- ZnCoW2O8 (space group P2): r2SCAN+U largest atomic moment 2.61 μB, magnetisation 0.00 T, lead of parallel spins over the best other order -2 meV per magnetic atom
- Heusler Rh2MnGe: r2SCAN meta-GGA largest atomic moment 3.87 μB, magnetisation 1.06 T, size of the spin polarisation at Fermi level 83 %, lead of parallel spins over the best other order 47 meV per magnetic atom [measured: saturation moment per atom = 1.07 μB (L21, spontaneous magnetisation at 4.2 or 5 K)]
- Rb7La2Co3 (space group R-3m): r2SCAN meta-GGA largest atomic moment 1.53 μB, magnetisation 0.05 T, size of the spin polarisation at Fermi level 4 %, lead of parallel spins over the best other order 2 meV per magnetic atom
- CrAt3 (space group R-3): r2SCAN+rVV10 fit to orders magnon bandwidth by the fit to orders 45 meV, Curie-Weiss temperature by the fit to orders 169 K, spin-wave stiffness by the fit to orders 148 meV Å²
- LuYZr2N4 (space group P4/mmm): r2SCAN meta-GGA volume 12.9 Å³ per atom
- La2MgFeO6 (space group P21/c): DFT (PBE) energy of formation -2.67 eV per atom
- WOsGe (space group F-43m): DFT (PBE) density 14.11 g/cm³, cohesive energy 6.79 eV/atom, states at Fermi level 0.08 per eV per atom
- K2NpO4 (space group I4/mmm): r2SCAN meta-GGA energy of formation -2.72 eV per atom [measured: K2NpO4 (phase not stated): formation enthalpy = -1784.3 kJ/mol (298.15 K)]
- WMoC (space group P213): DFT (PBE) energy of formation 0.16 eV per atom
- NaBe2(BO3)Cl2 (space group R32): HSE06 hybrid DFT calculated least direct gap 7.10 eV
- ScVN2 (space group R-3m): r2SCAN meta-GGA volume 10.0 Å³ per atom
- inverse spinel CuFe2O4 (space group Imma): r2SCAN+rVV10 volume 10.6 Å³ per atom
- SrReO3 (space group Pnma): r2SCAN meta-GGA lead of the best altermagnetic order over the best other 169.1 meV per magnetic atom, mean altermagnetic splitting 0.007 eV, largest altermagnetic splitting 0.08 eV
- Tl2MnO3 (space group P1): r2SCAN+U largest atomic moment 2.56 μB, magnetisation 0.00 T, lead of parallel spins over the best other order -65.3 meV per magnetic atom
- K2FeVS4 (space group P4222): HSE06 hybrid DFT net moment 0.00 μB per atom
- Lu3SbF12 (space group P3m1): HSE06 hybrid DFT calculated least direct gap 6.04 eV
- Mg2NI (space group P21/c): r2SCAN meta-GGA volume 22.9 Å³ per atom
- Mn2FeCl6 (space group C2/m): a test of r2SCAN+U's magnetic order (no splitting calculated) mean altermagnetic splitting in HSE06 0.000 eV
- TcNi6Ga (space group P4/mmm): r2SCAN meta-GGA volume 11.2 Å³ per atom
- Na7Zn2Te (space group R3m): DFT (PBE) calculated band gap 0.00 eV
- SrCoCuP2 (space group P4/nmm): r2SCAN meta-GGA bulk modulus 78 GPa
- LiSi2BO6 (space group I-4): r2SCAN meta-GGA electronic permittivity by r2SCAN 2.53
- LiAuAl2 (space group Fm-3m): r2SCAN meta-GGA energy of formation -0.38 eV per atom
- LiAuS (space group Fddd): r2SCAN+rVV10 bulk modulus 46 GPa